Calculated properties

When the Cl-F pair (Cl_{O}–F_{O}) in alpha-Al2O3 (charge -1, spin 1/2, about C1 symmetry, nucleus: O with 4 Al at 1.79 to 2.02 Å, 2.67 Å from the atom with the most spin) is calculated with DD-PBE0 on HSE06 geometries (remark: this charge is never the stable one), the ¹⁷O isotropic hyperfine coupling constant is -95.1 MHz, the uniaxial hyperfine constant b of the oxygen-17 nucleus (A∥ = a + 2b) is -10.8 MHz, the ¹⁷O CQ is 2.55 MHz and the Voronoi spin population of the atom is 0.080 electrons.
We ran r2SCAN on HSE06 geometries on the Ga-Ta pair (Ga_{Zr}–Ta_{Zr}) in m-ZrO2 (charge +1, spin 1/2, about C1 symmetry, nucleus: O with 1 Ga at 1.91 Å and 2 Zr at 2.04 to 2.15 Å, 2.74 Å from the atom with the most spin) (remark: a lower, rearranged state exists; in a test radical the isotropic part was over 25% off the all-electron value) and found that its ¹⁷O isotropic hyperfine coupling constant is -6.38 MHz and its uniaxial hyperfine constant b of the oxygen-17 nucleus (A∥ = a + 2b) is -6.53 MHz.
When La on Hf's site in HfO2 (Pca21) (charge +1, spin 1, about C1 symmetry, nucleus: O with 3 Hf at 2.13 to 2.24 Å and 1 O at 2.29 Å, with the most spin) is calculated with PBEsol on HSE06 geometries (remark: a lower, rearranged state exists; the defect's images may have set the spin's place; the electron may be partly the host's own), the ¹⁷O isotropic hyperfine coupling constant is -15.5 MHz, the uniaxial hyperfine constant b of the oxygen-17 nucleus (A∥ = a + 2b) is -35.0 MHz, the ¹⁷O CQ is -6.17 MHz and the Voronoi spin population of the atom is 0.453 electrons.